r2SCAN predicts that an H atom (neighbours Ga at 1.54 Å (which has 3 O); nearest O at 2.57 and 2.57 Å) at an O vacancy holding one H (charge -1; as H on metal; the missing O was bonded to 3 Ga; nearest metals Ga at 1.9 Å, Ga at 2.2 Å, Ga at 2.5 Å, Ga at 2.5 Å and Ga at 2.9 Å) in amorphous indium gallium oxide with an atomic In:Ga ratio of 1:2 (remark: such values missed their lab check, which had only other elements; a learned potential made the glass; metals trap two of the electrons, and in HSE06 such forms are almost never as stable as charge +1; includes a lasting rearrangement of the glass) has a quadrupole coupling C_Q of ²H of 0.085 MHz and a field-gradient asymmetry η of 0.06.
LAK on r²SCAN geometries gives an H atom (neighbours Ga at 1.69 Å (which has 3 O), Ga at 1.81 Å (4 O); nearest O at 2.74 and 2.77 Å) at an O vacancy holding one H (charge +1; as H on metal; the missing O was bonded to 3 Ga; nearest metals Ga at 1.8 Å, Ga at 1.9 Å, Ga at 2.8 Å, Ga at 3.5 Å and Ga at 3.7 Å) in amorphous gallium zinc oxide with an atomic Ga:Zn ratio of 2:1 (remark: such values missed their lab check, which had only other elements; a learned potential made the glass; includes a lasting rearrangement of the glass) a quadrupole coupling C_Q of ²H of 0.090 MHz and a field-gradient asymmetry η of 0.03.
LAK on r²SCAN geometries gives an H atom (neighbours In at 1.77 Å (which has 5 O); nearest O at 2.47 and 2.50 Å) at an O vacancy with one H 2.6 Å away (charge -1; as H on metal; the missing O was bonded to 3 In; the metals nearest to the vacant site are In at 1.7 Å, In at 1.8 Å, In at 2.3 Å, In at 3.1 Å and Ga at 3.4 Å) in non-crystalline In–Ga–Zn oxide with [In]:[Ga]:[Zn] = 2:1:1 (remark: such values missed their lab check, which had only other elements; a learned potential made the glass; it may ionize in a larger cell; metals trap two of the electrons, and in HSE06 such forms are almost never as stable as charge +1) a quadrupole coupling C_Q of ²H of 0.052 MHz and a field-gradient asymmetry η of 0.16.
LAK on r²SCAN geometries gives an H atom (of a hydroxyl; nearest O at 0.984 and 1.70 Å; its O has Ga at 1.98 Å (which has 5 O), In at 2.11 Å (4 O)) at interstitial H (charge -1; as a hydroxyl; nearest metals Ga at 2.4 Å, In at 2.6 Å, Ga at 2.6 Å, Ga at 2.9 Å and In at 3.2 Å) in amorphous indium gallium oxide with an atomic In:Ga ratio of 1:5 (remark: such values missed their lab check, which had only other elements; a learned potential made the glass; metals trap two of the electrons, and in HSE06 such forms are almost never as stable as charge +1; includes a lasting rearrangement of the glass) a quadrupole coupling C_Q of ²H of 0.228 MHz and a field-gradient asymmetry η of 0.08.
LAK on r²SCAN geometries predicts that an H atom (neighbours Zn at 1.62 Å (which has 3 O), In at 2.07 Å (5 O); nearest O at 2.64 and 2.76 Å) at an O vacancy holding one H (charge -1; as H on metal; the missing O was bonded to 1 In, 1 Ga and 2 Zn; nearest metals Ga at 2.0 Å, Zn at 2.1 Å, Zn at 2.1 Å, In at 2.5 Å and Ga at 3.3 Å) in non-crystalline In–Ga–Zn oxide with [In]:[Ga]:[Zn] = 3:1:2 (remark: such values missed their lab check, which had only other elements; a learned potential made the glass; it may ionize in a larger cell; metals trap two of the electrons, and in HSE06 such forms are almost never as stable as charge +1) has a quadrupole coupling C_Q of ²H of 0.069 MHz and a field-gradient asymmetry η of 0.15.
r2SCAN gives an H atom (neighbours In at 1.79 Å (which has 4 O), Zn at 1.81 Å (4 O); nearest O at 2.48 and 2.73 Å) at an O vacancy holding one H (charge +1; as H on metal; the missing O was bonded to 2 In and 1 Zn; nearest metals Zn at 1.8 Å, In at 2.1 Å, In at 2.6 Å, In at 3.7 Å and Zn at 3.8 Å) in amorphous indium zinc oxide with an atomic In:Zn ratio of 2:1 (remark: such values missed their lab check, which had only other elements; a learned potential made the glass; includes a lasting rearrangement of the glass) a quadrupole coupling C_Q of ²H of 0.061 MHz and a field-gradient asymmetry η of 0.34.
LAK on r²SCAN geometries gives an H atom (neighbours Zn at 1.81 Å (which has 3 O), In at 1.93 Å (5 O); nearest O at 2.76 and 2.79 Å) at an O vacancy holding one H (charge +1; as H on metal; the missing O was bonded to 2 In and 2 Zn; nearest metals Zn at 1.7 Å, In at 2.0 Å, In at 2.6 Å, Zn at 2.8 Å and Zn at 3.0 Å) in amorphous In-Ga-Zn oxide (In:Ga:Zn = 5:1:6) (remark: such values missed their lab check, which had only other elements; a learned potential made the glass) a quadrupole coupling C_Q of ²H of 0.059 MHz and a field-gradient asymmetry η of 0.23.
r2SCAN predicts that an H atom (neighbours Zn at 1.64 Å (which has 3 O), Zn at 1.75 Å (3 O); nearest O at 2.68 and 2.70 Å) at an O vacancy holding one H (charge +1; as H on metal; the missing O was bonded to 1 Ga and 3 Zn; nearest metals Zn at 1.6 Å, Ga at 2.3 Å, Zn at 2.5 Å, Ga at 3.0 Å and Zn at 3.2 Å) in amorphous In-Ga-Zn oxide (In:Ga:Zn = 1:3:6) (remark: such values missed their lab check, which had only other elements; a learned potential made the glass; the sign means little, as η is near 1) has a quadrupole coupling C_Q of ²H of 0.043 MHz and a field-gradient asymmetry η of 0.86.
r2SCAN gives an H atom (of a hydroxyl; nearest O at 0.979 and 1.89 Å; its O has Zn at 2.04 Å (which has 4 O), Zn at 2.05 Å (4 O), Zn at 2.12 Å (4 O)) at interstitial H (charge +1; as a hydroxyl; nearest metals Zn at 2.3 Å, Zn at 2.4 Å, Ga at 2.5 Å, Zn at 2.5 Å and Zn at 2.5 Å) in amorphous gallium zinc oxide with an atomic Ga:Zn ratio of 1:2 (remark: such values missed their lab check, which had only other elements; a learned potential made the glass) a quadrupole coupling C_Q of ²H of 0.250 MHz and a field-gradient asymmetry η of 0.07.
LAK on r²SCAN geometries predicts that an H atom (of a hydroxyl; nearest O at 0.965 and 2.73 Å; its O has Zn at 2.05 Å (which has 4 O), In at 2.14 Å (5 O)) at interstitial H (charge -1; as a hydroxyl; nearest metals Zn at 2.7 Å, In at 2.7 Å, Zn at 2.8 Å, Zn at 3.1 Å and Zn at 3.1 Å) in amorphous indium zinc oxide with an atomic In:Zn ratio of 1:2 (remark: such values missed their lab check, which had only other elements; a learned potential made the glass; it may ionize in a larger cell; metals trap two of the electrons, and in HSE06 such forms are almost never as stable as charge +1; includes a lasting rearrangement of the glass) has a quadrupole coupling C_Q of ²H of 0.312 MHz and a field-gradient asymmetry η of 0.06.
LAK on r²SCAN geometries gives an H atom (neighbours Ga at 1.56 Å (which has 3 O), In at 2.30 Å (5 O); nearest O at 2.67 and 2.69 Å) at an O vacancy holding one H (charge -1; as H on metal; the missing O was bonded to 2 In and 2 Ga; nearest metals Ga at 1.8 Å, In at 2.3 Å, In at 2.6 Å, Ga at 3.4 Å and Ga at 3.5 Å) in amorphous indium gallium oxide with an atomic In:Ga ratio of 3:1 (remark: such values missed their lab check, which had only other elements; a learned potential made the glass; the structure isn't a minimum in HSE06; it may ionize in a larger cell; metals trap two of the electrons, and in HSE06 such forms are almost never as stable as charge +1; includes a lasting rearrangement of the glass) a quadrupole coupling C_Q of ²H of 0.084 MHz and a field-gradient asymmetry η of 0.16.
HSE06 on r²SCAN geometries gives an H atom (of a hydroxyl; nearest O at 0.986 and 1.76 Å; its O has In at 2.09 Å (which has 5 O), In at 2.16 Å (6 O)) at interstitial H (charge +1; as a hydroxyl; nearest metals Ga at 2.4 Å, In at 2.5 Å, In at 2.5 Å, Zn at 2.7 Å and Ga at 2.9 Å) in non-crystalline In–Ga–Zn oxide with [In]:[Ga]:[Zn] = 1:3:2 (remark: such values missed their lab check, which had only other elements; a learned potential made the glass) a quadrupole coupling C_Q of ²H of 0.225 MHz and a field-gradient asymmetry η of 0.12.
HSE06 on r²SCAN geometries predicts that an H atom (of a hydroxyl; nearest O at 1.005 and 1.64 Å; its O has Zn at 2.04 Å (which has 4 O), Zn at 2.07 Å (4 O), In at 2.31 Å (6 O)) at interstitial H (charge +1; as a hydroxyl; nearest metals Zn at 2.2 Å, Zn at 2.5 Å, In at 2.7 Å, In at 2.8 Å and Zn at 2.8 Å) in amorphous indium zinc oxide with an atomic In:Zn ratio of 1:3 (remark: such values missed their lab check, which had only other elements; a learned potential made the glass) has a quadrupole coupling C_Q of ²H of 0.185 MHz and a field-gradient asymmetry η of 0.04.
LAK on r²SCAN geometries predicts that an H atom (of a hydroxyl; nearest O at 0.974 and 1.84 Å; its O has Zn at 2.05 Å (which has 5 O), Zn at 2.05 Å (4 O)) at interstitial H (charge -1; as a hydroxyl; nearest metals Zn at 2.5 Å, Zn at 2.7 Å, In at 2.8 Å, In at 2.8 Å and In at 3.0 Å) in amorphous In-Zn oxide (In:Zn = 1:1) (remark: such values missed their lab check, which had only other elements; a learned potential made the glass; it may ionize in a larger cell; metals trap two of the electrons, and in HSE06 such forms are almost never as stable as charge +1) has a quadrupole coupling C_Q of ²H of 0.261 MHz and a field-gradient asymmetry η of 0.04.
HSE06 on r²SCAN geometries predicts that an H atom (neighbours Ga at 1.59 Å (which has 3 O), Zn at 2.17 Å (3 O); nearest O at 2.80 and 2.81 Å) at an O vacancy holding one H (charge +1; as H on metal; the missing O was bonded to 1 Ga and 3 Zn; nearest metals Ga at 1.9 Å, Zn at 2.1 Å, Zn at 2.7 Å, Ga at 2.8 Å and Zn at 3.1 Å) in amorphous gallium zinc oxide with an atomic Ga:Zn ratio of 1:1 (remark: such values missed their lab check, which had only other elements; a learned potential made the glass) has a quadrupole coupling C_Q of ²H of 0.068 MHz and a field-gradient asymmetry η of 0.14.
LAK on r²SCAN geometries predicts that an H atom (of a hydroxyl; nearest O at 1.002 and 1.64 Å; its O has In at 2.22 Å (which has 5 O), In at 2.26 Å (5 O), In at 2.27 Å (6 O)) at interstitial H (charge +1; as a hydroxyl; nearest metals In at 2.5 Å, In at 2.6 Å, In at 2.7 Å, In at 2.8 Å and Zn at 2.9 Å) in amorphous indium zinc oxide with an atomic In:Zn ratio of 5:1 (remark: such values missed their lab check, which had only other elements; a learned potential made the glass) has a quadrupole coupling C_Q of ²H of 0.185 MHz and a field-gradient asymmetry η of 0.06.
HSE06 on r²SCAN geometries gives an H atom (neighbours Ga at 1.65 Å (which has 3 O), In at 2.03 Å (4 O); nearest O at 2.67 and 2.71 Å) at an O vacancy holding two H (charge 0; as two H on metals; the missing O was bonded to 2 In and 1 Ga; nearest metals Ga at 1.9 Å, In at 2.0 Å, In at 2.1 Å, In at 3.4 Å and In at 3.8 Å) in amorphous indium gallium oxide with an atomic In:Ga ratio of 2:1 (remark: such values missed their lab check, which had only other elements; a learned potential made the glass; the structure isn't a minimum in HSE06; includes a lasting rearrangement of the glass) a quadrupole coupling C_Q of ²H of 0.067 MHz and a field-gradient asymmetry η of 0.21.
LAK on r²SCAN geometries predicts that an H atom (neighbours Zn at 1.66 Å (which has 3 O), Zn at 1.68 Å (3 O); nearest O at 2.70 and 2.72 Å) at an O vacancy holding two H (charge 0; as two H on metals; the missing O was bonded to 2 Ga and 1 Zn; nearest metals Ga at 1.8 Å, Zn at 2.0 Å, Ga at 2.8 Å, Zn at 3.2 Å and Zn at 3.3 Å) in amorphous gallium zinc oxide with an atomic Ga:Zn ratio of 1:5 (remark: such values missed their lab check, which had only other elements; a learned potential made the glass; includes a lasting rearrangement of the glass) has a quadrupole coupling C_Q of ²H of 0.059 MHz and a field-gradient asymmetry η of 0.49.
LAK on r²SCAN geometries gives an H atom (neighbours Ga at 1.87 Å (which has 4 O), In at 1.95 Å (5 O); nearest O at 2.40 and 2.56 Å) at interstitial H (charge -1; as H on metal; nearest metals Ga at 1.9 Å, In at 1.9 Å, Ga at 3.0 Å, Ga at 3.2 Å and Ga at 3.3 Å) in non-crystalline In–Ga–Zn oxide with [In]:[Ga]:[Zn] = 2:3:1 (remark: such values missed their lab check, which had only other elements; a learned potential made the glass; usually not the lowest form at this charge; the sign means little, as η is near 1) a quadrupole coupling C_Q of ²H of 0.029 MHz and a field-gradient asymmetry η of 0.97.